At the binary-encounter-Bethe (BEB) theory on G0W0 levels//ωB97X-D3(BJ) level, gaseous BCl2(NCO) (name: dichloro(isocyanato)borane) (remark: not checked against measurements) shows a total electron-impact ionization cross section at 100 eV of 12.2 Å², a total electron-impact ionization cross section at 200 eV of 9.83 Å², a total electron-impact ionization cross section at 500 eV of 5.84 Å² and a total electron-impact ionization cross section at 1000 eV of 3.56 Å².
At the optB88-vdW on rev-vdW-DF2 geometries level, an ordered monolayer of the carboxylic acid C7H6O2 (R-COOH → RCOO* + ½ H2, R = phenyl) on bare Pd(111) (3.81 molecules per nm², 2 per cell) (remark: this kind of calculation missed its lab check; r2SCAN+rVV10's magnetism here may be an artefact; such changes were mostly too negative; noisy by about 0.05 eV) shows a change in work function on coating of -1.39 eV.
According to RPBE//rev-vdW-DF2, the surface reaction Al(CH₃)₃I_ad → Al(CH₃)₃_ad + I_ad on Al-terminated Al₃Ta(110) in the presence of 8.6 coadsorbed C per nm² (1.4 nm² cell) (remark: the layer has a lower arrangement that the search missed; the surface itself rearranges; counts from the reactant's rearranged layer; may include a further rebuilding of the surface; the saddle is mainly another motion than the bond's breaking; the clean surface's value is doubtful) has an energy of the transition state less that on the clean surface, both relative to the gas of -0.68 eV.
According to ωB97X-D3(BJ), the gas-phase oxidative addition Rh(EtCp) + Cl2 → Rh(EtCp)Cl2 has a reaction entropy at 298 K and 1 bar of -167.2 J/(mol K) and a zero-point contribution to the reaction enthalpy of 9.9 kJ/mol.
At the PBEsol ΔSCF on r2SCAN+rVV10 geometries level, a Hf atom (bonded to 4 F, and to 2 N of the surface) of intact adsorbed HfF4 on non-crystalline Si₂N₂O with 1.7 NH₂, 3.4 OH and 3.4 NH terminations per nm² (coverage 0.85 per nm²) (remark: not checked against measurements; one small patch, and a learned potential made the glass; the surface is metastable, as it has a lower form; less sure for a transition metal in a compound) shows a core-level Hf 4f7/2 binding-energy shift (relative to Hf bonded to 4 F in gaseous HfF4) of -3.01 eV.
At the r2SCAN on r2SCAN+rVV10 geometries level, the reaction Se-Se + HF → Se-F + H-Se of one molecule with one Se-Se bond in amorphous As2Se3 (at one 2.37 Å bond picked as typical, with the attacked Se bonded to 1 Se and 1 As, and the leaving Se to 1 Se and 1 As at an angle of 90° to the bond) (remark: not checked against measurements; a learned potential made the glass) shows an energy of the molecule beside the bond before it reacts (relative to the free gas and the empty glass) of -0.18 eV.
At the harmonic transition-state theory on rev-vdW-DF2 level, MoCl₅* dissociation to MoCl₄* + Cl* over Cl-precovered (4.8 nm⁻²), Si-terminated tetragonal MoSi₂(112) (1.24 nm² cell) (remark: this method missed its lab check on clean surfaces' barriers; the surface itself rearranges; the layer rearranges into a higher form than its reference, and a lower one may exist; it may split as it lands; may be too fast, as any rise to the separated fragments isn't counted) shows a log10 of the forward rate constant in s⁻¹ (200 °C) of 7.0, a log10 of the forward rate constant in s⁻¹ (300 °C) of 8.0 and a log10 of the forward rate constant in s⁻¹ (400 °C) of 8.8.
At the r²SCAN level, a P_N-S_N pair in wurtzite GaN (charge +1, C1 symmetry, atom: the defect's P, with 4 Ga as neighbours) shows a single-atom (Einstein) wavenumber (stiffest axis, with all other atoms held) of 459 cm-1, a single-atom (Einstein) wavenumber (middle axis, with all other atoms held) of 445 cm-1 and a single-atom (Einstein) wavenumber (softest axis, with all other atoms held) of 425 cm-1.